Computed values

When a Pca2_1 Hf₀.₅Zr₀.₅O₂ (101) slab in vacuum (8 cation layers) (polar c axis, layer-by-layer Hf/Zr ordering, 1 adsorbed HCl per face per 37 Å² surface unit cell) is calculated with r²SCAN+rVV10 (remark: not checked against measurements; it may have no barrier to the lower form; only metastable), the effective coordination number in cation layer 1 (counted from the polarization's positive face) is 5.8, the effective coordination number in cation layer 2 (counted from the polarization's positive face) is 6.4, the effective coordination number in cation layer 3 (counted from the polarization's positive face) is 6.6, the effective coordination number in cation layer 4 (counted from the polarization's positive face) is 6.5, the effective coordination number in cation layer 5 (counted from the polarization's positive face) is 6.4 and the effective coordination number in cation layer 6 (counted from the polarization's positive face) is 6.5.